- chromatite (CrCaO4): mBJ me* 2.31 mₑ
- trigonal Zn5PbS6 (P3m1, trigonal), keeping the HgZn5S6 lattice: DFT-PBEsol me* 0.78 mₑ
- orthorhombic TiZrSr2O6 (Pmm2, orthorhombic): DFT-r2SCAN calculated Eg^dir 3.308 eV
- rhombohedral HgCdSeTe (R3m, rhombohedral): WC calculated band gap 0.00 eV
- rhombohedral ordered In0.5Ga0.5Se (R3m, rhombohedral): GW (G₀W₀@PBE) calculated Eg^dir 1.113 eV
- BaCaCd4Sb4 (P2/m), +3% uniaxial strain along [010]: PET-OMat-S (machine-learned potential) strain energy Es 4.263 meV atom⁻¹, uniaxial stress (tension positive) 1.439 GPa
- CdTeO4 (F-43m), at 1.5 GPa: DFT-PBEsol me* 0.31 mₑ
- trigonal ordered Sn0.5Si0.5C (P3m1, trigonal), under biaxial strain of +2.4% in the (0001) plane, other dimensions fixed: RPBE mh* (harmonic average over directions) 0.416 mₑ
- tetragonal WSe3 (P4/ncc, tetragonal): PBE+D3(BJ) me* 0.33 mₑ
- monoclinic Sc3Ga3In2N8 (Pm, monoclinic): DFT (LDA) me* 0.21 mₑ
- tetragonal GaIn2P3 (I-4m2, tetragonal), -2% biaxial strain parallel to (110): HSE06@PBE calculated Eg^dir 1.627 eV
- hexagonal Bi2ZnCdK2 (P-6m2, hexagonal): PET-MAD-S 1.6 (machine-learned potential) volume per atom 34.7 Å³/atom
- cubic PbY3C (Pm-3m, cubic): DFT-PBEsol calculated band gap 0.00 eV
- rhombohedral ordered Sc0.5Ga0.5N (R-3m, rhombohedral): PW91 volume per atom 10.7 Å³/atom
- tetragonal ordered Ge2.5Si0.5N4 (I-4, tetragonal): PET-OMAD-S (machine-learned potential) volume per atom 11.0 Å³/atom
- orthorhombic Ru2CaSrO6 (Amm2, orthorhombic), -3% strain applied along the [010] axis: DFT-PBEsol maximum distance from O to its first-shell neighbors 2.010 Å, mean lateral strain ε_lat 0.785 %
- tetragonal NiPtScSi2 (I4mm, tetragonal): DFT-PBEsol volume per atom 15.0 Å³/atom
- orthorhombic GaCuPCl (I212121, orthorhombic), -1% biaxial strain parallel to (001): DFT-PBEsol calculated band gap 0.72 eV
- hexagonal ordered Ta0.5Nb0.5N (P-6m2, hexagonal), +1.2% strain applied along the [1-100] axis: MACE-MPA-0 (machine-learned potential) strain energy Es 2.595 meV atom⁻¹, uniaxial stress (tension positive) 6.390 GPa
- orthorhombic NbHf3Si8 (C222, orthorhombic): r2SCAN+rVV10 calculated band gap 0.00 eV
- Ga2SSeTe, atomically thin sheet, keeping the Sb2SSeTe lattice: DFT-PBE (remark: doubtful) work function 6.03 eV
- orthorhombic Fe3MoLi4P4 (Amm2, orthorhombic), -3% biaxial strain parallel to (100): DFT (LDA) calculated band gap 0.00 eV
- TaSe2, atomically thin sheet: DFT-PBE D(E) averaged from about 0.2 eV below to about 0.2 eV above EF 0.801 states/eV per atom
- TiSi (Cmmm), -3% uniaxial strain along [001]: DFT (LDA) volume per atom 13.7 Å³/atom
- hexagonal Au6BSi2 (P-62m, hexagonal): DFT-PBEsol (remark: doubtful: it includes the strain energy of another functional's geometry) ΔEf 0.25 eV per atom
- Na2InScO4 (P-3m1), on the lattice of Cu2InScO4: DFT-PBEsol mean nearest-neighbour distance 1.966 Å, average nearest-neighbor distance at the 2-coordinate Na site 1.921 Å
- monoclinic PdSeS (P21/c, monoclinic), +1% biaxial strain parallel to (001): rev-vdW-DF2 maximum distance from Pd to its first-shell neighbors 2.462 Å, out-of-plane strain normal to (001) -0.443 %
- trigonal Te (P3121, trigonal): DFT-PBEsol lowest optical phonon frequency at Γ (imaginary shown as negative) 80.23 cm^-1
- orthorhombic AlCsSiO4 (Pnc2, orthorhombic): DFT-PBEsol mh* (harmonic average over directions) 4.797 mₑ, ΔE relative to the Pna21 configuration 86.88 meV atom⁻¹
- rhombohedral SnSb2Se2Te2 (R-3m, rhombohedral), -1.6% biaxial strain parallel to (0001): DFT (LDA) D(E) averaged from about 0.2 eV below to about 0.2 eV above EF 0.265 states/eV per atom, strain energy Es 2.517 meV atom⁻¹, half-trace of the in-plane stress tensor (compression negative) -0.816 GPa
- hexagonal ScCuO2 (P63/mmc, hexagonal), keeping the CuInO2 lattice: DFT (LDA) mean nearest-neighbour distance 1.916 Å, average nearest-neighbor distance at the 6-coordinate Sc site 2.149 Å
- tetragonal Ce2AsN2 (I4/mmm, tetragonal), at 2 GPa: PBEsol+SOC calculated band gap 0.00 eV